{"formula": "Cd4As2Se", "sg": "P-6m2", "xc": "DFT (PBEsol)", "density of states within about 0.2 eV of the Fermi level [states/eV per atom]": 0.084}
{"formula": "Ru2Rh", "sg": "C2/c", "xc": "optB88-vdW", "density of states within about 0.2 eV of the Fermi level [states/eV per atom]": 0.945}
{"formula": "NaLaSn2S6", "sg": "P4/mmm", "xc": "DFT (PBEsol)", "density of states within about 0.2 eV of the Fermi level [states/eV per atom]": 0.179}
{"formula": "WPI", "sg": "P-6m2", "xc": "r2SCAN+rVV10", "density of states within about 0.2 eV of the Fermi level [states/eV per atom]": 0.653}
{"formula": "collapsed tetragonal LaFe2As2", "xc": "DFT (LDA)", "density of states within about 0.2 eV of the Fermi level [states/eV per atom]": 0.735}
{"formula": "AlBNAs", "sg": "Pmm2", "case": "on the lattice of AlBNP", "xc": "DFT (PBEsol)", "density of states within about 0.2 eV of the Fermi level [states/eV per atom]": 0.176, "mean Fermi velocity [10⁵ m/s]": 8.723}
{"formula": "In5Sn", "sg": "R32", "xc": "DFT (PBE)", "density of states within about 0.2 eV of the Fermi level [states/eV per atom]": 0.459}
{"formula": "hcp Pd", "sg": "P63/mmc", "xc": "DFT (PBEsol)", "density of states within about 0.2 eV of the Fermi level [states/eV per atom]": 2.399, "mean Fermi velocity [10⁵ m/s]": 2.403}
{"formula": "TiIrGe2", "sg": "Pmn2_1", "xc": "DFT (LDA)", "density of states within about 0.2 eV of the Fermi level [states/eV per atom]": 0.609}
{"formula": "GeSi2C2Sn", "sg": "Imm2", "case": "at 3 GPa", "xc": "LAK", "density of states within about 0.2 eV of the Fermi level [states/eV per atom]": 0.248}
{"formula": "HfTaSe2Te2", "case": "ultrathin sheet", "xc": "DFT (r2SCAN)", "density of states within about 0.2 eV of the Fermi level [states/eV per atom]": 0.437}
{"formula": "ZnTiCo6C2", "sg": "P4/mmm", "xc": "DFT (PBEsol)", "remark": "doubtful", "density of states within about 0.2 eV of the Fermi level [states/eV per atom]": 0.407}
{"formula": "TiMoN2", "sg": "P6_3/mmc", "case": "+2% biaxial strain in the (0001) plane", "xc": "PBE+rVV10L", "density of states within about 0.2 eV of the Fermi level [states/eV per atom]": 0.460}
{"formula": "L12 ThRh3", "xc": "DFT (LDA)", "density of states within about 0.2 eV of the Fermi level [states/eV per atom]": 0.826, "mean Fermi velocity [10⁵ m/s]": 4.686, "shear modulus (Hill average) [GPa]": 91.79, "Young's modulus (Hill average) [GPa]": 240.2, "elastic constant C11 [GPa]": 314.6, "elastic constant C12 [GPa]": 156.2}
{"formula": "RhCu2Al6", "sg": "I4/mmm", "case": "at 3 GPa", "xc": "PW91", "density of states within about 0.2 eV of the Fermi level [states/eV per atom]": 0.345}
{"formula": "CuCl2", "sg": "P4/mmm", "xc": "PBE+D3(BJ)", "remark": "doubtful", "density of states within about 0.2 eV of the Fermi level [states/eV per atom]": 0.560}